crystal	symmetry	case	method	remark	work function Φ [eV]
Mn2Ir	-	(010) slab, about 7 Å thick	HSE06	not the ground state; doubtful	4.03
Sr4Cu2Al3	C2/m	(110) surface, 15.5 Å film	HSE06	-	2.59
TaMo2B2	P4/mbm	(100) surface, 12.1 Å film	LDA	-	4.71
Au5Zn2Ga2	C2/m	(001) surface, 10.5 Å film	HSEsol	-	4.41